* bare α-Al2O3(0001), surface Al atom (bonded to 3 O, and to F of the adsorbate; 0.2 Å above the adsorbate-free surface's top heavy atom) beside intact adsorbed octafluorocyclobutane, coverage 0.73 per nm²: r2SCAN on r2SCAN+rVV10 geometries ground-state q_Bader(Al) 2.47 e, Bader charge of Al with the core hole (hole charge included) 2.95 e